Simulation summary

PET-OMat-S (machine-learned potential) gives MoNbSi8W2 (Cmmm) a formation energy of -0.40 eV per atom.

r2SCAN meta-GGA gives BaO6Ru2Sr (Imm2) (remark: doubtful: it includes the strain energy of another functional's geometry) a formation energy of -2.00 eV per atom.

In the lab, NiAl3 (orthorhombic, Pnma) shows a formation enthalpy of -36 kcal/mol (298 K). DFT (PBEsol) predicts that nickel trialuminide (R-3m) has a formation energy of -0.24 eV per atom.

SCAN predicts that nickel germanide (Pm-3m) (remark: doubtful: it includes the strain energy of another functional's geometry) has a formation energy of -0.02 eV per atom.

DFT (PBE) predicts that CoPtTe2 (P-3m1) has a formation energy of -0.12 eV per atom.

MACE-MPA-0 (machine-learned potential) predicts that InNa2Sn (P63/mmc) has a formation energy of -0.14 eV per atom.

DFT-LDA gives Pb3Si (R3m) (remark: doubtful: it includes the strain energy of another functional's geometry) a formation energy of 0.40 eV per atom.

DFT (PBE) predicts that tin(IV) nitride (P31c) (remark: doubtful: it includes the strain energy of another functional's geometry) has a formation energy of 0.33 eV per atom.

MACE-MPA-0 (machine-learned potential) gives Al3Cu (P4/mmm) a formation energy of -0.09 eV per atom.

DFT-LDA predicts that Mg2ZnO3 (P63mc) has a formation energy of -2.57 eV per atom.

MACE-MPA-0 (machine-learned potential) predicts that carbon dioxide (P6422) has a formation energy of -0.72 eV per atom.

PET-OMat-S (machine-learned potential) predicts that VMn2Si (Fm-3m) has a formation energy of -0.54 eV per atom.

SevenNet-0 (machine-learned potential) gives B2 AgLi a formation energy of -0.22 eV per atom.

DFT (PBEsol) gives LiBeN (P21/c) a formation energy of -0.92 eV per atom.

r2SCAN meta-GGA gives Al2Ni3Ti3 (Pm) (remark: doubtful: it includes the strain energy of another functional's geometry) a formation energy of -0.41 eV per atom.

DFT-LDA predicts that AlFeLa2O6 (Fm-3m) (remark: doubtful: it includes the strain energy of another functional's geometry) has a formation energy of -3.21 eV per atom.

DFT (PBE) predicts that CsLiNb2Se6 (R32) (remark: doubtful: it includes the strain energy of another functional's geometry) has a formation energy of -0.68 eV per atom.

PET-OMAD-S (machine-learned potential) predicts that Li2PbPBi (P4mm) has a formation energy of -0.17 eV per atom.

DFT (PBEsol) predicts that MoPZr (P-62m) has a formation energy of -1.09 eV per atom.

r2SCAN meta-GGA predicts that CsSnBr2I (Amm2) has a formation energy of -1.38 eV per atom.

DFT (PBE) predicts that CNTi2 (P-3m1) has a formation energy of -1.35 eV per atom.

r2SCAN meta-GGA gives AlCu2O4Sc (P-3m1) a formation energy of -2.37 eV per atom.

rVV10 predicts that Pb4SSeTe2 (Pm) has a formation energy of -0.47 eV per atom.

r2SCAN meta-GGA predicts that Ga2N3Y (Immm) has a formation energy of -0.66 eV per atom.

PBE+D3(BJ) predicts that Se4SnZr (P-3m1) has a formation energy of -0.85 eV per atom.

r2SCAN meta-GGA predicts that InLaPd (P-62m) has a formation energy of -0.89 eV per atom.

vdW-DF gives Bi2GeSeTe3 (R3m) a formation energy of -0.26 eV per atom.

WC predicts that Ge3O8Sn (C2) (remark: doubtful: it includes the strain energy of another functional's geometry) has a formation energy of -1.54 eV per atom.

PET-OMat-S (machine-learned potential) gives half-Heusler HoPtSb a formation energy of -1.21 eV per atom.

RPBE gives manganese metagermanate (R3c) (remark: doubtful: it includes the strain energy of another functional's geometry) a formation energy of -1.33 eV per atom.

DFT (PBE) gives In2OTe (R-3m) a formation energy of -0.40 eV per atom.

PET-OMAD-S (machine-learned potential) predicts that AsNa3Se3 (P213) has a formation energy of -0.78 eV per atom.